[r2SCAN+rVV10] amorphous In2O3 network, reaction In-O + HF → In-F + H-O of one molecule with one In-O bond, at one 2.05 Å bond picked for a low product, with the attacked In bonded to 5 O, and the leaving O to 3 In at angles of 100° and 141° to the bond, before the molecule comes (remark: a learned potential made the glass): Bader charge of the attacked In = 1.89 e, Bader charge of the leaving O = -1.27 e
[r2SCAN+rVV10] amorphous InGaZnO4, reaction In-O + H2O → In-OH + H-O of one molecule with one In-O bond, at one 2.27 Å bond picked as typical, with the attacked In bonded to 6 O, and the leaving O to 2 Ga, 1 Zn and 1 In at angles of 95°, 96° and 96° to the bond, in the product (remark: a learned potential made the glass; other bonds change too; the attacked bond doesn't fully break): Bader charge of the attacked In = 1.97 e, Bader charge of the leaving O = -1.34 e, Bader charge of the molecule's O = -1.27 e, Bader charge of the transferred H = 0.62 e